Simulation summary

rev-vdW-DF2 run on surface reaction AlH(CH₃)₂Cl_ads → AlH(CH₃)₂_ads + Cl_ads on RuAl(110), Al/Ru termination (remark: this method puts whole depositions too far uphill) finished: reaction energy E_rxn, non-interacting separate adsorbates = -0.52 eV
DFT-PBEsol run on a single Mg adatom on Pd(100) finished: energy change when the adatom swaps with a surface atom = 0.175 eV
DFT (r2SCAN) run on indium zinc oxide (amorphous, 1 In per 2 Zn), O atom (bonded to 2 In and 2 Zn; 3.20 Å from the defect) at interstitial H (charge -1; as H on metal; nearest metals In at 1.9 Å, Zn at 2.0 Å, In at 2.2 Å, In at 3.2 Å and In at 3.2 Å) (remark: such values missed their lab check; a learned potential made the glass; usually not the lowest form at this charge) finished: C_Q(¹⁷O) = 2.18 MHz, EFG tensor asymmetry = 0.79
hybrid DFT (HSE06) run on rutile GeO2 (P42/mnm), Rh on Ge's site, charge +1, spin 1, about D2h symmetry, nucleus: O with 3 Ge at 1.88 to 1.91 Å, 3.45 Å from the atom with the most spin, mean of 4 alike finished: smallest-magnitude principal value of the ¹⁷O hyperfine tensor = -0.70 MHz, intermediate-magnitude principal value of the ¹⁷O hyperfine tensor = -1.58 MHz, principal component of A(¹⁷O) with the largest absolute value = -2.87 MHz, core spin-polarisation contribution to A_iso(¹⁷O) = 0.51 MHz
collision-limit rate theory on PW6B95-D3(BJ)//ωB97X-D3(BJ) run on gas-phase ligand-exchange reaction ScH₂Cl + AlH₃ → ScH₃ + AlH₂Cl (remark: not checked against measurements; no saddle was found, and the real rate may be far lower; the pair may be trapped as a complex) finished: decadic logarithm of an upper limit on the reaction rate constant in cm³ per molecule per second at 100 °C in the high-pressure limit = -19.3, decadic logarithm of an upper limit on the reaction rate constant in cm³ per molecule per second at 200 °C in the high-pressure limit = -17.1, decadic logarithm of an upper limit on the reaction rate constant in cm³ per molecule per second at 300 °C in the high-pressure limit = -15.7, decadic logarithm of an upper limit on the reaction rate constant in cm³ per molecule per second at 400 °C in the high-pressure limit = -14.7
PBEsol (partly with r²SCAN force constants) + T-matrix and Boltzmann transport run on zincblende zinc selenide (F4̄3m, no. 216), Sb-on-Zn substitution (SbZn), charge +1, no free-carrier scattering, 1e20 defects/cm³ (remark: the same calculation in r2SCAN missed its lab check on dopants that give free carriers; the defect's scattering is probably a little low; from a small supercell, whose images affect the defect strongly) finished: mean defect-induced phonon scattering rate at 0.5 THz = 0.79 ns⁻¹, mean defect-induced phonon scattering rate at 1 THz = 120 ns⁻¹, mean defect-induced phonon scattering rate at 1.5 THz = 78 ns⁻¹, mean defect-induced phonon scattering rate at 2 THz = 52 ns⁻¹, mean defect-induced phonon scattering rate at 3 THz = 17 ns⁻¹
RPBE ΔSCF on r²SCAN+rVV10 geometries run on bare (0001)-oriented ruthenium surface, C atom (in C14H18Ru; bonded to H and 2 C, and to Ru of the surface; C-C 1.43 to 1.47 Å, C-surface Ru 2.19 Å) of reacted Ru(EtCp)2 (rearranged), coverage 0.99 per nm² (remark: its lab check passed, but had no case like this; other products may be lower) finished: C 1s core-level binding energy relative to EF (calibrated against one experimental peak) = 283.73 eV
DD-RSH-CAM run on In3AlAs4 (P-43m), Ag on Al's site, an ordered alloy (remark: spin-orbit coupling matters here, and is left out; less sure for a partly filled d or f shell) finished: (-/2-) charge transition level above the VBM = 0.52 eV, (-/2-) charge transition level below the CBM = 0.63 eV
ωB97M-V//ωB97X-D3(BJ) run on an intermediate of the gas-phase protolysis SiBr(NH2)3 + NH3 → Si(NH2)4 + HBr, singlet, whose only reacting bonds are the old H-N and the new Si-N (remark: not checked against measurements) finished: enthalpy change from the free reactants at 298 K = -14.2 kJ/mol
r²SCAN + SOC run on MoPt2-type WPt₂ (remark: not checked against measurements) finished: ballistic conductance per unit area across the (001) plane = 0.444 ×10¹⁵ S/m², ballistic conductance per unit area across the (100) plane = 1.17 ×10¹⁵ S/m², ballistic conductance per unit area across the (010) plane = 0.702 ×10¹⁵ S/m², ballistic conductance per unit area across the (110) plane = 1.02 ×10¹⁵ S/m², ballistic conductance per unit area across the (101) plane = 1.12 ×10¹⁵ S/m², ballistic conductance per unit area across the (011) plane = 0.659 ×10¹⁵ S/m²
hybrid DFT (HSE06) run on zincblende gallium arsenide (F4̄3m, no. 216), C in an interstitial position (Cᵢ), in its lowest form at each charge finished: relaxation volume for q = +1, EF at the VBM = 14.9 Å3, relaxation volume (charge state +1, electron reservoir at the CBM) = 33.7 Å3, minimum dE_f/dε over defect orientations for biaxial tensile strain in the (001) plane, q = +1, EF at the VBM = -156 meV/%, maximum dE_f/dε over defect orientations for biaxial tensile strain in the (001) plane, q = +1, EF at the VBM = 80 meV/%, strain derivative of the defect formation energy for uniaxial stress along [110] (tensile strain positive), charge state +1, EF at the VBM, minimum over defect orientations = -76 meV/%, max. dE_f/dε over orientations (uniaxial stress ∥ [110], tensile ε > 0, q = +1, EF = E_VBM) = 90 meV/%
r²SCAN+rVV10 run on hydroxylated m-HfO₂(1̄11) with 2.3 terminal and 2.3 bridging OH per nm², reaction O-SiH(NMe2)2* + H2O → O-SiH(NMe2)(OH)* + HNMe2 (co-reactant's ligand exchange; following O-H* + SiH(NMe2)3 → O-SiH(NMe2)2* + HNMe2; the grafted Si is bonded to one O of the surface), 1.31 nm² cell finished: final-state Si–O bond length (new bond) = 1.74 angstrom
HISS run on near-interface N_O plus H in an a-Al₂O₃/a-InGaZnO₄ stack, 2.7 Å into the amorphous InGaZnO4 from interface 2 (remark: one site in one model; the defect moves or rebonds away from this site; an unsure charge correction; the passivant doesn't stay bonded at the defect; a nearby site is lower; a lower state of another sort isn't counted; includes a wider rearrangement of the stack; not checked against measurements) finished: reaction energy of passivation with H₂ as the atomic reservoir, EF at midgap of amorphous InGaZnO₄ (negative if exothermic) = -1.36 eV
hybrid DFT (HSE06) run on CdI2-type hafnium disulfide, Au-on-Hf substitution (AuHf) (remark: this charge state isn't settled) finished: nearest-neighbor Au-S distance (charge state -3) = 2.31 angstrom, displacement of Au from the lattice site in charge state -3 = 1.44 angstrom
PBEsol ΔSCF on r²SCAN+rVV10 geometries run on amorphous SiO2 with 4.1 F per nm², O atom (bonded to C and Hf, and to Si of the surface) of intact adsorbed Hf(OMe)4, coverage 0.69 per nm² (remark: not checked against measurements; one small patch, and a learned potential made the glass; the surface is metastable, as it has a lower form; at best metastable, as a reacted form is lower) finished: ΔBE(O 1s) vs. O bonded to C and Hf in Hf(OMe)4(g) = 2.06 eV
r²SCAN+rVV10//rev-vdW-DF2 run on reaction AlH(N(CH3)2)* → AlH* + N(CH3)2* on Al/Cu-terminated η2-CuAl(001) (axes b < c < a) (remark: the same calculation in rev-vdW-DF2 missed its lab check) finished: ETS − EIS, with the adsorbed reactant as initial state = 1.14 eV